Simulation summary

[r2SCAN] Ni2In-type Rb2S: electronic contribution to the dielectric constant from r2SCAN = 3.52
[r2SCAN] TlCaI3 (Cmcm): electronic contribution to the dielectric constant from r2SCAN = 4.45
[r2SCAN] K2Zn3SiAs4 (C222): electronic contribution to the dielectric constant from r2SCAN = 8.29
[r2SCAN] NaAgTe (Pnma): electronic contribution to the dielectric constant from r2SCAN = 7.82
[r2SCAN] Sc3SeI7 (P3m1): electronic contribution to the dielectric constant from r2SCAN = 5.25
[r2SCAN] chalcopyrite MgSiAs2: electronic contribution to the dielectric constant from r2SCAN = 8.70
[r2SCAN] TaO2Cl (Cmcm): electronic contribution to the dielectric constant from r2SCAN = 4.17
[r2SCAN] cotunnite-type CaCl2 (Pnma): electronic contribution to the dielectric constant from r2SCAN = 3.24
[r2SCAN] Tl2HgGeS4 (I-42m): electronic contribution to the dielectric constant from r2SCAN = 7.54
[r2SCAN] AgVCl6 (R-3): electronic contribution to the dielectric constant from r2SCAN = 11.57
[r2SCAN] NaScSe2 (R-3m): electronic contribution to the dielectric constant from r2SCAN = 6.28
[r2SCAN] chalcopyrite CuAlSe2: electronic contribution to the dielectric constant from r2SCAN = 6.91 [experimental value: electronic permittivity = 6.3 (298 K, from refractive index squared)]
[r2SCAN] HfTiN2Cl2 (P2/m): electronic contribution to the dielectric constant from r2SCAN = 5.76
[r2SCAN] TeS2 (C2): electronic contribution to the dielectric constant from r2SCAN = 8.96
[r2SCAN] Tl(PF6)Ar2 (Fm-3m): electronic contribution to the dielectric constant from r2SCAN = 2.06
[r2SCAN] LuMg2TaO6 (R3): electronic contribution to the dielectric constant from r2SCAN = 3.88